{"compound": "Cr", "space_group": "Im-3m", "method": "PBEsol", "net moment [μB per atom]": 0.00}